Relaxed structures from a DFT study of these cases:
- an O vacancy with added F near the interface of monoclinic HfO2(001) on amorphous SiO2
- an O vacancy near the interface of monoclinic HfO2(001) on amorphous SiO2

They can include metastable forms and reference structures, such as a clean host or a free molecule. Learned potentials proposed many of the starting structures, and made any amorphous part.

A periodic cell (FHf50O177Si39, net moment 1 μB), relaxed in r2SCAN:
267
Lattice="11.4649 0 0 0.1224 11.5557 0 0 0 26.6217" pbc="T T T"
O 10.448 1.785 0.032
F 2.478 2.222 0.132
O 2.809 8.652 0.098
O 7.892 8.789 0.081
O 1.123 6.733 0.195
O 6.351 4.209 0.294
O 9.664 5.345 0.464
O 0.537 9.337 0.516
O 7.366 0.261 0.625
O 5.347 7.029 0.811
Hf 5.598 11.401 0.755
Hf 3.422 6.775 0.978
Hf 9.959 9.003 0.966
Hf 0.567 2.33 1.274
Hf 7.94 4.479 1.282
Hf 9.076 0.735 1.37
Hf 4.965 3.313 1.459
Hf 2.351 10.13 1.531
Hf 0.094 5.506 1.582
O 1.157 0.377 1.746
O 3.653 4.846 1.689
Hf 6.797 7.94 1.654
O 8.319 2.63 1.823
O 5.894 9.714 1.895
O 10.592 7.334 1.969
O 5.549 1.472 2.392
O 10.122 10.666 2.374
O 7.772 6.162 2.467
O 1.015 3.771 2.594
O 3.29 8.41 2.561
O 3.92 11.027 2.647
O 1.774 6.286 2.745
O 8.591 8.672 2.713
O 10.733 1.708 2.772
O 6.373 4.021 2.844
O 3.59 2.851 3.17
O 8.139 0.524 3.28
O 10.356 5.162 3.295
O 1.258 9.761 3.263
O 5.908 7.586 3.511
Hf 0.222 0.022 3.647
Hf 7.184 2.257 3.713
Hf 2.643 4.613 3.685
Hf 9.508 6.998 3.708
Hf 4.853 9.359 3.717
Hf 3.996 1.072 4.004
Hf 10.869 3.363 4.146
Hf 1.801 7.936 4.108
Hf 8.68 10.282 4.093
Hf 6.349 5.705 4.196
O 1.963 0.794 4.384
O 8.877 3.049 4.507
O 4.357 5.379 4.464
O 11.255 7.593 4.531
O 6.664 10.03 4.459
O 5.881 1.307 5.046
O 10.561 10.562 5.035
O 1.336 3.644 5.107
O 8.245 5.941 5.13
O 3.674 8.245 5.144
O 11.178 1.475 5.335
O 4.37 10.732 5.301
O 6.624 3.781 5.398
O 2.078 6.085 5.386
O 8.973 8.396 5.373
O 3.615 2.069 5.876
O 1.389 8.978 5.903
O 8.291 11.303 5.926
O 10.517 4.374 5.968
O 5.975 6.593 6.064
Hf 1.615 1.744 6.274
Hf 10.881 8.626 6.331
Hf 6.291 10.963 6.284
Hf 8.5 4.06 6.357
Hf 3.941 6.36 6.366
Hf 9.922 0.418 6.701
Hf 5.336 2.753 6.716
Hf 3.128 9.656 6.727
Hf 0.794 5.061 6.777
Hf 7.726 7.352 6.796
O 2.161 11.451 7.027
O 8.983 2.235 7.126
O 4.382 4.537 7.135
O 6.733 9.124 7.095
O 11.331 6.857 7.215
O 10.902 10.278 7.631
O 6.228 1.049 7.658
O 1.672 3.352 7.709
O 8.596 5.653 7.779
O 4.023 7.957 7.755
O 0.118 1.292 7.944
O 4.795 10.524 7.911
O 7.035 3.628 8.002
O 2.461 5.922 8.028
O 9.371 8.195 8.029
O 8.85 0.083 8.517
O 4.288 2.43 8.534
O 2.024 9.3 8.492
O 11.177 4.711 8.621
O 6.688 7.037 8.689
Hf 7.929 1.872 8.904
Hf 5.684 8.809 8.934
Hf 1.107 11.116 8.867
Hf 3.335 4.211 8.97
Hf 10.249 6.515 9.066
Hf 4.722 0.597 9.279
Hf 0.179 2.894 9.368
Hf 7.118 5.206 9.442
Hf 2.511 7.559 9.444
Hf 9.399 9.833 9.351
O 2.724 0.25 9.66
O 7.409 9.539 9.717
O 9.654 2.441 9.866
O 5.109 4.888 9.859
O 0.547 7.107 9.909
O 11.279 10.129 10.194
O 6.609 0.837 10.251
O 2.041 3.174 10.3
O 8.983 5.384 10.411
O 4.446 7.732 10.385
O 0.477 0.991 10.54
O 7.35 3.292 10.54
O 5.15 10.232 10.502
O 2.842 5.601 10.632
O 9.707 7.918 10.723
O 4.335 1.615 11.067
O 2.127 8.842 11.098
O 8.985 10.953 11.134
O 11.27 3.865 11.261
Hf 2.33 1.206 11.523
O 6.727 6.11 11.52
Hf 9.232 3.622 11.596
Hf 4.721 5.917 11.629
Hf 7.076 10.456 11.598
Hf 0.13 8.251 11.703
Hf 6.147 2.191 11.795
Hf 10.77 11.535 11.826
Hf 3.87 9.464 11.893
Hf 1.57 4.588 12.032
O 3.042 11.14 12.349
Hf 8.429 7.022 12.371
O 7.542 8.753 12.362
O 5.02 3.847 12.492
O 1.477 6.879 12.566
O 11.021 9.833 12.703
O 9.654 1.651 12.797
O 2.551 2.884 12.843
O 7.225 0.661 12.877
O 4.02 7.714 13.002
O 0.713 0.66 13.141
O 7.621 3.067 13.054
O 9.372 4.928 13.1
O 5.472 10.496 13.083
O 10.497 7.069 13.169
O 3.301 5.393 13.274
Si 4.007 3.089 13.544
O 4.788 1.583 13.607
Si 8.264 1.698 13.649
Si 2.727 6.886 13.59
O 0.497 4.783 13.663
Si 10.606 5.584 13.943
Si 5.04 0.032 14.24
O 8.074 6.922 14.349
O 1.611 9.826 14.263
Si 0.847 11.295 14.462
O 10.797 11.038 15.04
O 3.882 3.501 15.057
O 2.303 7.404 15.069
O 3.937 11.018 15.087
O 8.213 1.666 15.274
O 6.15 0.231 15.387
O 10.422 5.4 15.545
Si 1.605 8.797 15.531
O 8.949 9.127 15.513
O 1.537 0.416 15.714
Si 8.219 7.677 15.749
O 11.514 8.643 15.926
Si 10.342 9.782 15.976
Si 6.896 1.375 16.232
Si 2.909 11.117 16.314
O 6.004 2.733 16.42
O 6.758 7.871 16.395
Si 4.61 3.577 16.484
O 2.43 9.597 16.691
O 4.777 5.157 16.765
O 9.026 6.923 16.969
Si 10.249 5.876 17.079
O 3.545 2.968 17.524
O 10.214 10.332 17.474
O 3.432 0.316 17.578
O 0.14 6.599 17.59
O 4.564 7.704 17.648
O 7.203 0.774 17.7
Si 6.077 8.307 17.777
Si 4.186 6.143 17.916
O 6.307 9.894 17.887
O 2.604 5.981 18.099
O 9.999 4.708 18.221
Si 3.095 1.689 18.384
O 1.517 1.705 18.698
Si 7.031 11.079 18.72
Si 1.2 6.37 18.779
Si 10.064 10.578 19.048
O 6.654 7.661 19.167
O 4.944 5.651 19.256
O 10.75 0.363 19.431
O 8.471 10.681 19.369
O 1.365 7.71 19.649
O 3.994 1.739 19.711
Si 10.694 4.384 19.685
O 0.641 5.184 19.726
Si 0.384 1.469 19.837
O 10.755 9.363 19.873
O 5.96 11.397 19.885
O 11.008 2.832 19.964
Si 6.131 6.404 20.043
O 7.357 5.4 20.301
O 1.809 10.137 20.44
Si 0.728 8.919 20.484
Si 4.827 0.787 20.709
O 9.772 4.842 20.94
O 1.176 1.012 21.201
O 5.476 6.799 21.483
O 5.831 1.692 21.581
Si 8.3 5.007 21.556
Si 2.188 11.243 21.576
O 3.795 11.541 21.556
O 5.175 4.165 21.999
O 0.519 8.501 22.041
O 7.716 3.607 22.199
Si 6.218 2.998 22.429
Si 5.022 5.681 22.566
O 8.253 6.228 22.651
O 1.709 10.612 23.014
O 3.539 5.863 23.11
Si 0.703 9.359 23.401
O 6.001 5.77 23.854
O 10.728 9.868 23.911
O 6.013 2.499 23.972
Si 7.355 6.617 23.967
O 6.973 8.158 24.248
O 9.925 0.725 24.287
O 1.678 4.689 24.274
O 11.232 2.955 24.393
O 3.518 1.403 24.497
O 8.184 10.363 24.47
Si 3.171 5.205 24.553
O 1.278 8.437 24.594
O 10.704 5.489 24.706
Si 9.701 10.762 24.766
Si 4.733 2.449 24.939
O 4.054 3.897 24.966
Si 0.326 4.345 25.018
Si 11.002 1.555 25.115
O 0.999 0.803 25.342
O 8.167 6.088 25.261
Si 7.177 9.392 25.301
Si 2.575 0.895 25.695
O 3.39 6.238 25.714
Si 9.709 6.261 25.711
O 5.87 10.201 25.767
O 10.17 7.768 25.94
Si 1.305 8.221 26.193
O 9.882 10.752 26.387
O 5.052 1.911 26.457
O 0.587 4.086 26.617
O 3.343 11.323 26.619

A periodic cell (FHf50O177Si39, charge +1), relaxed in r2SCAN:
267
Lattice="11.4649 0 0 0.1224 11.5557 0 0 0 26.6217" pbc="T T T"
O 0.516 4.143 0.048
O 2.963 8.583 0.002
O 3.929 11.016 0.065
O 10.291 1.924 0.187
O 1.182 6.771 0.193
O 6.118 3.909 0.281
O 9.59 5.314 0.538
O 0.704 9.358 0.475
O 7.401 0.151 0.754
F 2.976 2.436 0.817
O 5.431 6.888 0.815
Hf 3.513 6.734 0.93
Hf 0.837 2.142 1.046
Hf 10.206 9.082 1.097
Hf 7.731 4.454 1.217
Hf 5.685 11.499 1.268
Hf 9.108 0.793 1.45
Hf 2.521 10.088 1.518
Hf 4.712 3.338 1.569
Hf 0.163 5.543 1.594
Hf 6.86 7.943 1.578
O 1.348 0.301 1.742
O 8.28 2.701 1.883
O 3.658 4.955 1.912
O 10.733 7.364 2.032
O 5.889 9.649 1.956
O 7.782 6.153 2.422
O 10.181 10.733 2.449
O 5.511 1.546 2.454
O 0.981 3.761 2.519
O 3.335 8.39 2.54
O 8.649 8.687 2.64
O 10.895 1.718 2.702
O 6.308 4.071 2.842
O 1.712 6.297 2.805
O 4.01 11.034 2.76
O 10.367 5.112 3.228
O 1.306 9.746 3.216
O 8.136 0.572 3.349
O 3.638 2.911 3.417
O 5.951 7.578 3.496
Hf 0.267 0.021 3.654
Hf 9.515 6.968 3.691
Hf 7.208 2.353 3.78
Hf 2.602 4.65 3.782
Hf 4.886 9.297 3.8
Hf 10.934 3.333 4.126
Hf 1.783 7.946 4.126
Hf 8.697 10.294 4.13
Hf 3.978 1.079 4.171
Hf 6.336 5.726 4.206
O 1.98 0.773 4.446
O 8.925 3.048 4.519
O 4.345 5.415 4.521
O 6.678 10.047 4.47
O 11.245 7.566 4.563
O 10.594 10.563 5.044
O 5.901 1.328 5.089
O 1.34 3.615 5.13
O 8.255 5.944 5.113
O 3.661 8.231 5.161
O 11.182 1.471 5.332
O 8.97 8.403 5.347
O 6.658 3.782 5.406
O 2.07 6.076 5.423
O 4.396 10.712 5.368
O 10.543 4.389 5.948
O 1.385 8.984 5.906
O 3.62 1.998 6.02
O 8.315 11.273 5.955
O 5.983 6.602 6.081
Hf 1.594 1.736 6.345
Hf 6.306 10.963 6.336
Hf 8.542 4.068 6.373
Hf 3.948 6.352 6.409
Hf 10.875 8.626 6.35
Hf 9.934 0.419 6.728
Hf 5.369 2.759 6.776
Hf 0.786 5.067 6.822
Hf 7.734 7.354 6.808
Hf 3.124 9.649 6.77
O 8.997 2.239 7.139
O 6.736 9.122 7.107
O 2.147 11.433 7.056
O 4.393 4.529 7.158
O 11.345 6.867 7.245
O 10.908 10.276 7.65
O 6.247 1.04 7.691
O 1.676 3.351 7.739
O 8.61 5.658 7.776
O 4.029 7.959 7.779
O 4.803 10.521 7.949
O 0.122 1.292 7.961
O 7.049 3.628 8.014
O 9.372 8.201 8.027
O 2.473 5.917 8.056
O 8.863 0.089 8.535
O 2.02 9.29 8.516
O 4.338 2.449 8.594
O 11.169 4.71 8.634
O 6.704 7.04 8.698
Hf 7.94 1.873 8.934
Hf 1.11 11.108 8.902
Hf 3.349 4.212 9.01
Hf 5.69 8.806 8.967
Hf 10.25 6.525 9.092
Hf 4.728 0.595 9.319
Hf 0.184 2.899 9.405
Hf 9.402 9.832 9.376
Hf 7.123 5.21 9.465
Hf 2.518 7.554 9.482
O 2.727 0.257 9.678
O 7.412 9.549 9.731
O 9.663 2.44 9.885
O 5.118 4.901 9.879
O 0.553 7.095 9.936
O 11.284 10.127 10.216
O 6.619 0.842 10.277
O 2.052 3.177 10.324
O 8.992 5.385 10.415
O 4.459 7.735 10.408
O 5.157 10.233 10.531
O 0.48 0.993 10.558
O 7.356 3.295 10.556
O 2.855 5.606 10.658
O 9.71 7.93 10.722
O 4.339 1.603 11.103
O 2.137 8.842 11.119
O 8.99 10.957 11.149
O 11.277 3.868 11.275
O 6.737 6.107 11.531
Hf 2.331 1.206 11.556
Hf 9.236 3.624 11.617
Hf 7.08 10.466 11.624
Hf 4.73 5.918 11.664
Hf 0.136 8.254 11.724
Hf 6.152 2.195 11.822
Hf 3.882 9.464 11.926
Hf 10.771 11.54 11.851
Hf 1.58 4.591 12.058
Hf 8.425 7.026 12.397
O 7.541 8.757 12.374
O 3.042 11.136 12.367
O 5.021 3.852 12.509
O 1.483 6.885 12.592
O 11.02 9.835 12.718
O 9.66 1.663 12.811
O 7.235 0.669 12.898
O 2.555 2.885 12.865
O 4.032 7.705 13.021
O 7.627 3.076 13.069
O 9.375 4.938 13.105
O 5.478 10.507 13.107
O 0.719 0.661 13.156
O 10.495 7.077 13.172
O 3.302 5.392 13.296
O 4.795 1.591 13.631
Si 4.011 3.093 13.568
Si 2.734 6.887 13.616
Si 8.272 1.709 13.671
O 0.497 4.784 13.671
Si 10.611 5.594 13.947
Si 5.047 0.041 14.269
O 1.617 9.827 14.276
O 8.052 6.91 14.36
Si 0.85 11.294 14.478
O 10.796 11.032 15.044
O 3.882 3.512 15.077
O 2.316 7.41 15.091
O 3.943 11.02 15.108
O 8.222 1.687 15.292
O 6.16 0.25 15.407
O 10.433 5.425 15.542
Si 1.608 8.801 15.549
O 8.95 9.103 15.496
O 1.538 0.423 15.724
Si 8.206 7.665 15.763
O 11.515 8.636 15.926
Si 10.336 9.768 15.968
Si 6.904 1.4 16.249
Si 2.909 11.125 16.331
O 6.006 2.752 16.437
O 6.753 7.866 16.418
Si 4.611 3.595 16.504
O 2.422 9.608 16.71
O 4.782 5.175 16.777
O 9.005 6.903 16.979
Si 10.242 5.873 17.078
O 3.541 2.988 17.541
O 10.184 10.312 17.463
O 3.43 0.332 17.589
O 0.104 6.619 17.624
O 4.544 7.736 17.623
O 7.219 0.801 17.715
Si 6.052 8.342 17.778
O 6.3 9.929 17.839
Si 4.173 6.177 17.903
O 2.589 6.022 18.058
O 10.013 4.657 18.167
Si 3.079 1.706 18.389
O 1.499 1.708 18.692
Si 7.028 11.088 18.703
Si 1.191 6.345 18.779
Si 10.043 10.545 19.038
O 6.575 7.746 19.213
O 4.907 5.705 19.265
O 10.755 0.312 19.425
O 8.453 10.668 19.366
Si 10.713 4.336 19.625
O 3.972 1.752 19.722
O 0.685 5.084 19.656
O 1.322 7.634 19.73
Si 0.367 1.437 19.825
O 10.709 9.307 19.851
O 5.949 11.394 19.861
O 10.963 2.784 19.955
Si 6.079 6.463 20.067
O 7.345 5.499 20.286
O 1.748 10.089 20.443
Si 0.666 8.876 20.498
Si 4.793 0.755 20.681
O 9.797 4.881 20.846
O 1.166 0.984 21.186
Si 8.326 4.985 21.459
O 5.402 6.795 21.524
O 3.769 11.46 21.478
O 5.777 1.641 21.602
Si 2.16 11.206 21.553
O 5.239 4.167 21.924
O 7.773 3.527 21.974
O 0.421 8.514 22.068
Si 6.282 2.987 22.305
Si 5.001 5.632 22.579
O 8.298 6.083 22.671
O 1.707 10.592 23.011
O 3.521 5.649 23.18
Si 0.692 9.364 23.41
O 6.179 2.622 23.895
O 5.98 5.763 23.866
Si 7.371 6.557 23.914
O 7.091 8.15 23.962
O 4.035 0.855 24.113
O 10.77 9.869 24.052
O 1.56 4.577 24.292
O 9.997 0.764 24.415
O 10.767 3.215 24.505
O 8.233 10.438 24.456
Si 3.11 4.895 24.56
O 1.317 8.401 24.563
Si 4.85 2.212 24.687
O 3.863 3.449 24.819
O 10.752 5.776 24.863
O 5.693 10.271 24.924
Si 9.745 10.809 24.855
Si 7.109 9.407 24.988
Si 0.186 4.444 25.076
Si 10.895 1.792 25.256
O 8.083 6.077 25.302
Si 4.667 11.443 25.302
O 0.949 1.508 25.72
O 3.434 5.786 25.833
Si 9.594 6.308 25.847
O 5.296 1.296 26.044
Si 1.441 8.217 26.146
O 9.842 7.854 26.18
O 7.367 8.878 26.487
O 9.872 10.75 26.487

A periodic cell (FHf50O177Si39, charge +1), relaxed in HSE06:
267
Lattice="11.4649 0 0 0.1224 11.5557 0 0 0 26.6217" pbc="T T T"
O 10.56 1.745 0.072
F 2.471 2.175 0.1
O 0.506 4.062 0.076
O 2.841 8.642 0.094
O 7.917 8.811 0.097
O 1.149 6.744 0.193
O 6.325 4.182 0.295
O 9.674 5.335 0.511
O 0.566 9.334 0.505
O 7.378 0.297 0.619
Hf 5.622 11.403 0.737
O 5.413 7.028 0.789
Hf 3.506 6.786 0.959
Hf 9.98 9.02 0.958
Hf 0.661 2.247 1.302
Hf 7.9 4.506 1.285
Hf 9.078 0.758 1.375
Hf 4.952 3.302 1.456
Hf 2.381 10.098 1.545
Hf 0.134 5.615 1.587
O 3.66 4.867 1.711
Hf 6.82 7.973 1.673
O 1.225 0.379 1.762
O 8.376 2.677 1.816
O 5.896 9.73 1.903
O 10.641 7.372 2.006
O 5.541 1.496 2.406
O 10.138 10.698 2.371
O 7.762 6.182 2.477
O 0.886 3.799 2.561
O 3.285 8.398 2.563
O 10.788 1.755 2.747
O 8.622 8.674 2.714
O 3.919 11.014 2.664
O 6.371 4.021 2.839
O 1.748 6.268 2.779
O 3.477 2.805 3.082
O 10.302 5.122 3.206
O 8.151 0.543 3.266
O 1.255 9.761 3.257
O 5.892 7.588 3.501
Hf 0.216 0.007 3.665
Hf 7.182 2.267 3.725
Hf 2.642 4.596 3.678
Hf 9.504 6.99 3.72
Hf 4.854 9.363 3.732
Hf 3.982 1.072 4.008
Hf 1.791 7.936 4.138
Hf 8.674 10.294 4.105
Hf 10.86 3.384 4.194
Hf 6.336 5.711 4.204
O 1.952 0.776 4.396
O 8.877 3.037 4.53
O 4.341 5.348 4.464
O 6.667 10.031 4.462
O 11.251 7.555 4.559
O 5.872 1.323 5.041
O 10.556 10.572 5.033
O 1.324 3.655 5.092
O 8.234 5.949 5.126
O 3.662 8.259 5.147
O 11.177 1.482 5.329
O 4.379 10.741 5.305
O 6.627 3.787 5.393
O 2.086 6.092 5.394
O 8.978 8.399 5.367
O 3.605 2.104 5.836
O 1.378 8.99 5.897
O 8.289 11.318 5.912
O 10.51 4.411 5.956
O 5.965 6.602 6.047
Hf 1.614 1.747 6.282
Hf 10.874 8.624 6.348
Hf 6.29 10.97 6.294
Hf 8.488 4.067 6.373
Hf 3.937 6.363 6.379
Hf 9.914 0.43 6.72
Hf 5.327 2.764 6.723
Hf 3.121 9.665 6.742
Hf 0.795 5.08 6.799
Hf 7.715 7.361 6.808
O 2.167 11.464 7.034
O 8.989 2.249 7.139
O 4.386 4.547 7.144
O 6.731 9.134 7.098
O 11.339 6.87 7.238
O 10.891 10.284 7.63
O 6.214 1.056 7.654
O 1.661 3.358 7.7
O 8.581 5.662 7.774
O 4.01 7.962 7.755
O 0.118 1.291 7.94
O 4.794 10.523 7.911
O 7.031 3.627 7.997
O 2.461 5.918 8.03
O 9.368 8.195 8.027
O 8.836 0.085 8.509
O 4.269 2.427 8.511
O 2.017 9.306 8.49
O 11.17 4.714 8.61
O 6.675 7.041 8.673
Hf 7.921 1.875 8.913
Hf 5.676 8.812 8.942
Hf 1.1 11.12 8.876
Hf 3.334 4.212 8.979
Hf 10.241 6.516 9.079
Hf 4.708 0.601 9.287
Hf 0.166 2.898 9.377
Hf 9.386 9.835 9.365
Hf 7.107 5.213 9.454
Hf 2.497 7.562 9.46
O 2.715 0.258 9.662
O 7.398 9.541 9.726
O 9.647 2.438 9.868
O 5.103 4.887 9.865
O 0.54 7.099 9.925
O 11.266 10.147 10.19
O 6.593 0.851 10.251
O 2.029 3.189 10.298
O 8.976 5.376 10.392
O 4.436 7.745 10.381
O 0.476 1 10.544
O 7.349 3.295 10.534
O 5.144 10.237 10.504
O 2.844 5.609 10.633
O 9.706 7.918 10.723
O 4.323 1.637 11.053
O 2.119 8.833 11.1
O 8.978 10.955 11.131
O 11.261 3.871 11.25
Hf 2.328 1.217 11.529
O 6.723 6.12 11.507
Hf 9.226 3.623 11.595
Hf 4.714 5.922 11.635
Hf 7.069 10.463 11.606
Hf 0.121 8.244 11.718
Hf 6.134 2.204 11.8
Hf 10.766 11.538 11.833
Hf 3.863 9.469 11.898
Hf 1.557 4.599 12.039
O 3.027 11.141 12.331
Hf 8.412 7.033 12.405
O 7.528 8.763 12.371
O 5.016 3.865 12.493
O 1.469 6.869 12.575
O 11.02 9.835 12.696
O 9.64 1.653 12.792
O 2.549 2.898 12.843
O 7.212 0.674 12.872
O 7.62 3.07 13.042
O 4.012 7.701 12.986
O 9.349 4.947 13.085
O 5.455 10.515 13.082
O 0.7 0.651 13.151
O 10.484 7.069 13.182
O 3.29 5.388 13.274
Si 4.002 3.116 13.548
O 4.785 1.607 13.587
Si 8.254 1.704 13.648
Si 2.723 6.882 13.594
O 0.469 4.778 13.651
Si 10.583 5.578 13.946
Si 5.033 0.061 14.235
O 1.606 9.824 14.266
O 8.058 6.926 14.37
Si 0.828 11.282 14.47
O 10.783 11.011 15.042
O 3.898 3.513 15.063
O 2.313 7.412 15.064
O 3.916 11.082 15.074
O 8.204 1.677 15.268
O 6.141 0.255 15.376
O 10.399 5.367 15.541
Si 1.623 8.805 15.54
O 8.972 9.088 15.553
O 1.503 0.404 15.727
Si 8.22 7.653 15.785
O 11.544 8.65 15.965
Si 10.354 9.767 16.003
Si 6.894 1.386 16.234
Si 2.899 11.136 16.312
O 6.008 2.742 16.433
O 6.768 7.862 16.435
Si 4.614 3.583 16.497
O 2.47 9.602 16.677
O 4.775 5.158 16.789
O 9.02 6.87 16.984
Si 10.243 5.827 17.082
O 3.547 2.967 17.527
O 10.221 10.332 17.491
O 3.407 0.328 17.582
O 0.142 6.541 17.574
O 7.202 0.769 17.691
O 4.569 7.699 17.674
Si 6.077 8.305 17.809
Si 4.188 6.141 17.941
O 6.309 9.891 17.908
O 2.608 5.981 18.128
O 9.999 4.665 18.23
Si 3.087 1.698 18.392
O 1.514 1.727 18.716
Si 7.034 11.084 18.721
Si 1.188 6.347 18.78
Si 10.062 10.588 19.06
O 6.645 7.669 19.204
O 4.947 5.651 19.279
O 10.754 0.368 19.435
O 8.472 10.699 19.375
O 1.317 7.695 19.641
O 3.989 1.736 19.716
Si 10.69 4.366 19.699
O 0.631 5.169 19.735
Si 0.386 1.467 19.85
O 10.738 9.376 19.899
O 5.97 11.412 19.886
O 11.007 2.822 20.006
Si 6.123 6.41 20.069
O 7.348 5.412 20.34
O 1.806 10.106 20.442
Si 0.708 8.905 20.485
Si 4.822 0.781 20.707
O 9.765 4.837 20.947
O 1.18 0.985 21.203
O 5.457 6.795 21.508
O 3.796 11.518 21.542
O 5.81 1.679 21.605
Si 8.299 4.991 21.572
Si 2.194 11.218 21.562
O 5.188 4.158 22.023
O 0.506 8.488 22.045
O 7.72 3.583 22.2
Si 6.225 2.982 22.433
Si 5.015 5.67 22.58
O 8.257 6.184 22.699
O 1.724 10.589 23.006
O 3.522 5.811 23.121
Si 0.713 9.349 23.391
O 5.977 5.782 23.879
O 10.751 9.868 23.931
O 6.029 2.495 23.985
Si 7.351 6.591 23.996
O 9.936 0.728 24.319
O 7.006 8.14 24.276
O 11.277 2.926 24.434
O 1.672 4.692 24.382
O 3.554 1.366 24.485
O 8.201 10.356 24.469
Si 3.182 5.181 24.574
O 1.293 8.43 24.59
O 10.679 5.446 24.747
Si 9.714 10.757 24.766
Si 4.747 2.43 24.939
O 4.043 3.862 24.991
Si 11.054 1.515 25.125
Si 0.31 4.322 25.079
O 1.035 0.736 25.31
O 8.147 6.06 25.309
Si 7.202 9.386 25.304
Si 2.607 0.835 25.658
O 3.429 6.225 25.721
Si 9.691 6.23 25.742
O 5.899 10.196 25.773
O 10.165 7.73 25.983
Si 1.341 8.229 26.18
O 9.89 10.752 26.39
O 5.042 1.89 26.463
O 3.365 11.293 26.618
